Calculated properties

| formula | space group | system | functional | remark | result |
|---|---|---|---|---|---|
| CuAlC2O6 | R-3 | +1.5% biaxial strain in the (0001) plane | r2SCAN | - | energy relative to the unstrained cell 3.807 meV/atom; mean in-plane stress, positive in tension 4.424 GPa |
| RhCo | P-6m2 | +2% biaxial strain in the (0001) plane | PET-OMat-S (machine-learned potential) | - | energy relative to the unstrained cell 10.46 meV/atom; mean in-plane stress, positive in tension 6.414 GPa |
| Os$_2$Bi$_2$O$_7$ | Fd-3m | biaxially strained by -0.75% in the (001) plane | r2SCAN | - | energy relative to the unstrained cell 1.572 meV/atom; mean in-plane stress, positive in tension -2.419 GPa |
| hcp elemental silver | - | biaxially strained by +3% in the (0001) plane | r2SCAN | doubtful | energy relative to the unstrained cell 15.90 meV/atom |
| rock salt calcium selenide | - | sheared by +3.38% between the [001] and [110] axes | r2SCAN | - | energy relative to the unstrained cell 2.745 meV/atom; shear stress 1.003 GPa |
| Sn4SiGe5 | Imm2 | -1.5% uniaxial strain along [010] | GFN1-xTB (tight binding) | - | energy relative to the unstrained cell 1.083 meV/atom; uniaxial stress, positive in tension -0.831 GPa |
| Sn$_2$TiS$_3$Se$_3$ | P3m1 | biaxially strained by -0.75% in the (0001) plane | PBE+D3(BJ) | - | energy relative to the unstrained cell 1.208 meV/atom; mean in-plane stress, positive in tension -1.089 GPa |
| SrTiO3 | P4mm | -0.8% biaxial strain in the (001) plane | PBE | doubtful: it includes the strain energy of another functional's geometry | energy relative to the unstrained cell 5.587 meV/atom |
| InGaAlN3 | Cm | -1% biaxial strain in the (001) plane | PBEsol | - | energy relative to the unstrained cell 2.459 meV/atom; mean in-plane stress, positive in tension -3.106 GPa |
| ZnFe$_2$LiAs$_2$ | Pmma | biaxially strained by -1% in the (001) plane | PET-OMAD-S (machine-learned potential) | - | energy relative to the unstrained cell 1.622 meV/atom; mean in-plane stress, positive in tension -1.923 GPa |
| GeSi$_2$O$_6$ | C2 | biaxially strained by +1% in the (100) plane | PBE | - | energy relative to the unstrained cell 0.594 meV/atom; mean in-plane stress, positive in tension 0.889 GPa |
| ilmenite-type zinc metatitanate | R-3 | uniaxial strain ∥ [11-20]: +2.4%, transverse dimensions constant | PBE | - | energy relative to the unstrained cell 5.288 meV/atom; uniaxial stress, positive in tension 7.026 GPa |
| CuAu-ordered GaInP$_2$ | P-4m2 | biaxially strained by +2% in the (001) plane | PBE | - | energy relative to the unstrained cell 5.673 meV/atom; mean in-plane stress, positive in tension 1.941 GPa |
| NbTa$_5$C$_2$N$_4$ | Cm | uniaxially strained by -1.5% along [001] | PET-OMat-S (machine-learned potential) | - | energy relative to the unstrained cell 3.245 meV/atom; uniaxial stress, positive in tension -5.874 GPa |
| ordered InGa0.5Al0.5O3 | No. 187 | -4.5% biaxial strain parallel to (0001) | PBE | - | energy relative to the unstrained cell 51.95 meV/atom; mean in-plane stress, positive in tension -17.11 GPa |
| boron nitride (BN) | Fmm2 | biaxially strained by -1.2% in the (010) plane | optB88-vdW | - | energy relative to the unstrained cell 9.238 meV/atom; mean in-plane stress, positive in tension -14.25 GPa |
| příbramite (copper antimony diselenide) | Pnma | biaxially strained by -1% in the (010) plane | PBE | - | energy relative to the unstrained cell 1.180 meV/atom; mean in-plane stress, positive in tension -0.739 GPa |
| AlGaNP | Pmc2$_1$ | biaxially strained by -1.5% in the (001) plane | PBEsol | - | energy relative to the unstrained cell 5.663 meV/atom; mean in-plane stress, positive in tension -4.047 GPa |
| Pb6SnS7 | R-3 | -2% uniaxial strain along [11-20] | PBE | - | energy relative to the unstrained cell 2.143 meV/atom; uniaxial stress, positive in tension -1.239 GPa |
| HfZrCN | R3m | -2% biaxial strain in the (0001) plane | PET-OMAD-S (machine-learned potential) | - | energy relative to the unstrained cell 14.05 meV/atom; mean in-plane stress, positive in tension -9.599 GPa |
| TaTiSi$_4$ | C2/m | (001) plane strained biaxially by +1%, remaining dimensions unchanged | MACE-MPA-0 (machine-learned potential) | - | energy relative to the unstrained cell 3.097 meV/atom; mean in-plane stress, positive in tension 3.360 GPa |
| Sn$_2$LaKO$_6$ | P4/mmm | biaxially strained by +1% in the (110) plane | PET-OMat-S+D3(BJ) (machine-learned potential) | - | energy relative to the unstrained cell 2.423 meV/atom; mean in-plane stress, positive in tension 2.804 GPa |
| Al2NP | P3m1 | +2.4% biaxial strain in the (0001) plane, other dimensions held | RPBE | - | energy relative to the unstrained cell 12.82 meV/atom; mean in-plane stress, positive in tension 5.307 GPa |
| CoNiGeSi | Pmc21 | -4.5% uniaxial strain along [100] | MACE-MPA-0 (machine-learned potential) | - | energy relative to the unstrained cell 5.749 meV/atom; uniaxial stress, positive in tension -3.173 GPa |